[r2SCAN+U+rVV10] CoMn5O12 in C2/m, #12: Vzz(Co) = 12.1 ×10²¹ V/m², (Vxx − Vyy)/Vzz at the Co site = 0.00, absolute value of the nuclear quadrupole coupling constant of cobalt = 123 MHz, highest ν_NQR(Co) = 26.4 MHz